monoclinic W4Ni2Rh3Ir7 (space group Pm, #6), (010) facet, non-spin-polarized; DFT (r2SCAN); E_surf 2.74 J m⁻²
trigonal InRh12Sb10Se13 (space group P3, #143), (10-11) facet; r2SCAN+rVV10; E_surf 1.14 J m⁻²